{"formula": "Si vacancy with added 4 H near the interface of SiO2 on the polar faces of 4H-SiC", "case": "3.2 Å deep in 4H-SiC, interface 1, Si-face (0001) 4H-SiC/SiO2", "xc": "DFT-r2SCAN", "remark": "one site in one model; not checked against measurements", "binding energy (positive if bound) relative to 4 separate atoms of interstitial H 7.0 Å into the 4H-SiC (Fermi level at mid-gap of 4H-SiC) [eV]": 15.58, "binding energy (positive if bound) relative to 4 separate atoms of interstitial H 7.0 Å into the 4H-SiC (Fermi level at the CBM of 4H-SiC) [eV]": 8.71}